{"compound": "rhombohedral MgSnTe2", "space_group": "R-3m", "method": "r2SCAN", "energy of formation [eV/atom]": -0.60}
{"compound": "rhombohedral Hf3Al4B2", "space_group": "R32", "method": "HISS", "remark": "doubtful: the cell and its end members may not have kept one structure", "energy of mixing from HfB2 and HfAl2 in the P6/mmm structure [meV/atom]": 362.2}
{"compound": "tetragonal Sc3ZrCu2", "space_group": "P4/mmm", "system": "under biaxial strain of +2.4% in the (001) plane, other dimensions fixed", "method": "r2SCAN", "density of states within about 0.2 eV of the Fermi level [states/eV per atom]": 0.871, "energy relative to the unstrained cell [meV/atom]": 13.40, "mean in-plane stress, positive in tension [GPa]": 4.352}
{"compound": "tetragonal SrTi2C2", "space_group": "I4/mmm", "method": "HISS", "computed band gap [eV]": 0.00}
{"compound": "rhombohedral NaAuH2", "space_group": "R-3m", "method": "HSE06", "volume [Å³/atom]": 15.2}
{"compound": "orthorhombic Pb2Ge3C", "space_group": "Imm2", "method": "PBEsol", "remark": "without LO-TO splitting", "top optical phonon [cm-1]": 607}
{"compound": "orthorhombic Li2CaSnTe2Se2", "space_group": "Fmm2", "method": "PBEsol", "density [g/cm³]": 4.797, "mean distance to the nearest neighbour [Å]": 2.693, "lattice constant a [Å]": 9.283, "lattice constant b [Å]": 10.64, "lattice constant c [Å]": 8.214, "mean distance from the Ca site to its 8 nearest neighbours [Å]": 3.297}
{"compound": "tetragonal Nb2VZn", "space_group": "P4/mmm", "method": "MACE-MPA-0 (machine-learned potential)", "energy of formation [eV/atom]": 0.00}
{"compound": "tetragonal ordered InP0.25As0.5Sb0.25", "space_group": "P-42m", "method": "HISS", "computed smallest direct gap [eV]": 0.555}
{"compound": "Hg5S2SeTe2", "space_group": "I-4m2", "method": "PET-OMat-S+D3(BJ) (machine-learned potential)", "volume [Å³/atom]": 30.2}
{"compound": "rhombohedral ordered Si2.5GeSn0.5C", "space_group": "R3m", "method": "PET-MAD-S 1.6 (machine-learned potential)", "elastic constant C44 [GPa]": 34.46, "Poisson's ratio (Hill average)": 0.315, "longitudinal speed of sound in a polycrystal [km/s]": 5.844, "transverse speed of sound in a polycrystal [km/s]": 3.038, "elastic Debye temperature [K]": 391.2}
{"compound": "hexagonal NaAcSbH", "space_group": "P-6m2", "system": "+2% [0001] uniaxial strain", "method": "HSE06", "computed smallest direct gap [eV]": 1.449, "energy relative to the unstrained cell [meV/atom]": 2.370, "uniaxial stress, positive in tension [GPa]": 1.604}